Calculated properties

near-interfacial oxygen vacancy in the GeO2/Ge(110) system, distance to interface 1 = 0.3 Å, in a-GeO2, Ge coordination number 2 / HISS (remark: one site in one model; shallow levels aren't counted) / q for all EF within the Ge band gap: 0.00 e
hydroxyl-terminated β-Ga2O3(010), 5.8 terminal OH and 5.8 bridging OH per nm², reaction O-H* + ZrCp(NMe2)3 → O-Zr(C5H5)(NMe2)2* + HNMe2 (first ligand exchange), 1.37 nm² supercell / r2SCAN+rVV10 (remark: this method missed its lab check on barriers; a barrierless path may exist; a lower path may exist; the path ends above the lowest product, and the step's own rise may be far lower) / overall kinetic barrier for reaction and desorption (largest cumulative climb between any state and a later one): 0.31 eV
Mg3CdTe4 in P-43m, Co on Mg's site, an ordered alloy / HSE06 (remark: this method missed its lab check) / most positive stable charge: 0.00 e / lowest stable charge state: -1 e
amorphous Si2N2O terminated with 1.7 NH2, 3.4 OH and 3.4 NH per nm², O atom (in HO2; bonded to H and O; accepting an H bond from O, donating an H bond to N) of the adsorbed product of the step NH2* + H2O2 → OOH* + NH3, adsorbed at an areal density of 0.85/nm² / r2SCAN ΔSCF on r2SCAN+rVV10 geometries (remark: its lab check passed, but had no case like this; one small patch, and a learned potential made the glass; the surface is metastable, as it has a lower form; the product may have lower forms) / O 1s XPS shift due to initial-state effects, measured from the substrate's own peak: 1.83 eV
amorphous In-Ga-Zn oxide (In:Ga:Zn = 3:2:1), O atom (bonded to 1 In, 1 Ga and 1 Zn; 3.20 Å from the defect) at interstitial H (charge +1; as a hydroxyl; nearest metals Ga at 2.3 Å, Zn at 2.5 Å, Ga at 2.7 Å, In at 2.7 Å and Ga at 3.0 Å) / r2SCAN (remark: such values missed their lab check; a learned potential made the glass) / ¹⁷O C_Q: 4.94 MHz / ηQ: 0.65
H interstitial in amorphous In-W-O (In:W = 5:1) / DD-PBE0 (remark: a learned potential made the glass; leaves out levels buried in the valence band) / standard deviation over sites of the occupied Kohn-Sham level of H, charge -1: 0.22 eV
the gas-phase oxidative addition Cu(hfac) + CH3CH2I → Cu(C2H5)(hfac)I, hfac: hexafluoroacetylacetonate / ωB97M-V//ωB97X-D3(BJ) (remark: this method missed its lab check on activation energies; backside and radical paths weren't searched) / enthalpic barrier at 298 K from infinitely separated reactants along the singlet reaction path: -30.3 kJ/mol
unpassivated clean In0.25Ga0.75N(10-10) surface, reaction Ga(CH3)3(g) → Ga(CH3)2* + CH3* (dissociative adsorption; Ga(CH3)2 goes to the N atom and CH3 to the Ga atom) at two bonded surface atoms (bare Ga and bare N), 1.39 nm² supercell / ωB97M-V//r2SCAN+rVV10 (remark: not checked against measurements; one random arrangement of the alloy) / adsorption energy prior to reaction, negative for binding: -1.88 eV / energy change on going from the separated reactants to the product: -2.63 eV
elementary step SiClF3* → SiF3* + Cl* on the Si-terminated ZrSi2(021) surface, axes c < a < b / RPBE//rev-vdW-DF2 (remark: DFT didn't follow the whole path; the reactant is unbound in this method, so this means little) / reaction barrier measured from the adsorbed reactant: 1.12 eV
Ir(111), with a quarter layer of O in fcc hollows (2×2), band of the antisymmetric Ru-C stretch of CH bonded to two C and Ru (mixed with the symmetric Ir-C stretch of CH bonded to two C and Ir; skeletal bend at CH bonded to two C and Ru; 2 modes per cell) at the reacting site after the step RuCp2 → Ru(C5H5)* + C5H5*, 1.0 nm² surface cell / r2SCAN+rVV10 (remark: the product may have lower forms) / mean length of the bonds involved in the stretch: 2.192 angstrom / Cartesian force constant of the bonded pair projected onto the bond axis: 5.4 eV/Å² / fraction of the band's vibrational character from the assigned motion: 35 %
bare hexagonal La2O3(0001), Cl atom (bonded to Hf, and to La of the surface; one of 2 alike) of intact adsorbed HfCl4, coverage 0.83 per nm² / HSE06 ΔSCF on r2SCAN+rVV10 geometries (remark: not checked against measurements; a little less sure, as it converged slowly) / Cl 2p3/2 XPS chemical shift referenced to the Cl atom bonded to Hf in the free HfCl4 molecule: -2.62 eV
monoclinic zirconia in P21/c, substitutional vanadium on the Zr site, charge +2, spin 1/2, about C1 symmetry, nucleus: O with 4 Zr at 2.15 to 2.30 Å, 2.54 Å from the atom with the most spin / DD-PBE0 on HSE06 geometries (remark: a lower, rearranged state exists) / a_iso(¹⁷O): -4.54 MHz / A_dip(¹⁷O) (A∥ = A_iso + 2A_dip): -3.79 MHz / ¹⁷O quadrupole coupling constant: -0.74 MHz / net unpaired spin inside the atomic Voronoi polyhedron: 0.019 electrons
single titanium adatom at an A-type step, with its square microfacet, on Al(111) / PBEsol (remark: the adatom is metastable, as it's lower once it enters or rearranges the surface) / adatom energy at the step bottom relative to the terrace: -1.253 eV
amorphous InGaZnO4 of low density (5.24 g/cm³), Zn atom (bonded to 3 O and 1 H; to 4 O without the defect; 1.82 Å from the defect) at an O vacancy holding two H (charge 0; as two H on metals; the missing O was bonded to 1 In, 1 Ga and 1 Zn; nearest metals Ga at 1.7 Å, Zn at 2.0 Å, In at 2.6 Å, Zn at 3.0 Å and In at 3.6 Å) / r2SCAN (remark: not checked against measurements; a learned potential made the glass; includes a lasting rearrangement of the glass; with the core hole its sign may differ) / initial-state chemical shift of the Zn 1s binding energy from its mean in the defect-free film: 0.59 eV / initial-state Zn 1s core-level binding energy shift relative to the same atom in the defect-free structure: 0.82 eV
amorphous In-Zn oxide (In:Zn = 1:5), In atom (bonded to 4 O and 1 H; to 4 O without the defect; 1.90 Å from the defect) at interstitial H (charge -1; as H on metal; nearest metals Zn at 1.7 Å, In at 1.9 Å, In at 2.8 Å, Zn at 2.8 Å and Zn at 2.9 Å) / LAK on r2SCAN geometries (remark: such values missed their lab check, which had only other elements; a learned potential made the glass; usually not the lowest form at this charge) / QCC C_Q for In-115: 172 MHz
clean rutile SnO2 (110) surface, ordered monolayer of the carboxylic acid C3H6O2 (R-COOH → RCOO* + H*, R = ethyl, H* on a surface anion), 2.33 molecules/nm², 1 per cell / rev-vdW-DF2 (remark: sensitive to the slab's thickness) / average number of bonds to the surface: 2 per molecule / avg. bond length, adsorbate O to substrate Sn: 2.18 angstrom
substitutional Mg on the B site next to V_N in suspended monolayer h-BN / HSE06 / most stable charge state for EF at midgap: 0.00 e / stable charge state, max.: 0.00 e / most negative stable charge state: -1 e
tetragonal (P42/nmc) Hf0.5Zr0.5O2 with Sn on 6.25% of the cation sites, clamped to the polar phase's (001) plane at 0% biaxial strain, in its own lowest orientation, one quasi-random Hf15Zr15Sn2O64 cell / PBEsol (remark: the same calculation in r2SCAN+rVV10 missed its lab check) / relative energy with respect to the ferroelectric Pca2_1 film: 50.4 meV per formula unit
SiO2/Si0.75Ge0.25(001) strained to Si, Si atom (bonded to 1 H at 1.57 Å and 3 Si at 2.33 to 2.34 Å; bonded to the added H; 8.7 Å into the Si0.75Ge0.25 from the other interface) at interstitial H (charge +1; 8.1 Å into the Si0.75Ge0.25 from the interface) in a stack / HSE06 (remark: one small model of the interface; the alloy is an ordered stand-in) / q_IAO(Si) in the ground state: 0.20 e
amorphous In-Ga-Zn-O (In:Ga:Zn = 1:1:2), In atom (with a share of the trapped electrons; neighbours O at 2.11, 2.14, 2.29 and 2.30 Å; nearest metal Ga at 2.67 Å; 1.62 Å from the defect) at an O vacancy (charge 0; the missing O was bonded to 1 In, 1 Ga and 2 Zn; nearest metals Ga at 1.6 Å, In at 1.6 Å, Zn at 2.7 Å, Zn at 2.9 Å and Ga at 3.1 Å) / LAK ΔSCF on r2SCAN geometries (remark: not checked against measurements; a learned potential made the glass) / In 3d XPS binding energy shift vs. the mean over In atoms in the defect-free film: -0.22 eV
a single P adatom on Re(0001) / transition-state theory on PBEsol with r2SCAN+rVV10's prefactor (remark: the same calculation in r2SCAN+rVV10 missed its lab check on barriers) / Γ_hop per path in the easiest direction at 25 °C: 8.7e+08 s⁻¹ / Γ_hop per path in the easiest direction at 100 °C: 4.8e+09 s⁻¹ / Γ_hop per path in the easiest direction at 250 °C: 3.4e+10 s⁻¹ / Γ_hop per path in the easiest direction at 400 °C: 1e+11 s⁻¹
reaction Al(iPr-amd)Cl2* → AlCl2* + iPr-amd* on Al/Cu-terminated θ-CuAl2(101), iPr-amd: N,N'-diisopropylacetamidinate / harmonic transition-state theory on r2SCAN+rVV10//rev-vdW-DF2 (remark: the same calculation in rev-vdW-DF2 missed its lab check on barriers) / log10 of the rate constant of the forward reaction in s⁻¹ at 200 °C: 1.5 / log10 of the rate constant of the forward reaction in s⁻¹ at 300 °C: 3.5 / log10 of the rate constant of the forward reaction in s⁻¹ at 400 °C: 4.8 / 300 °C reverse rate constant per site at unit coverages, log10(k/s⁻¹): 4.2 / log₁₀ of the surface reaction probability per collision from the gas phase at 300 °C: -4.8
sapphire (alumina), Cu(i)-Ga(Al), charge 0, spin 1/2, about C3 symmetry, nucleus: Al with 6 O at 1.85 to 2.00 Å, 2.79 Å from the atom with the most spin, mean of 3 alike / HSE06 (remark: this charge is never the stable one; the isotropic part lacks core polarization) / isotropic ²⁷Al HFCC: -2.53 MHz / ²⁷Al dipolar hyperfine coupling b (A∥ = a_iso + 2b): 0.45 MHz
C-type yttrium oxide, Fe(Y) center, charge -2, spin 3/2, on the Y site with 6 O at a mean 2.28 Å, about C1 symmetry, nucleus: O with 3 Y at 2.17 to 2.23 Å, 2.84 Å from the atom with the most spin / HSE06 / ¹⁷O principal hyperfine coupling constant (smallest in magnitude): -0.86 MHz / ¹⁷O HFC principal value Aii (second largest in magnitude): -0.90 MHz / ¹⁷O principal hyperfine coupling constant (largest in magnitude): -4.65 MHz / core correction A1c to the ¹⁷O Fermi-contact hyperfine coupling: 0.72 MHz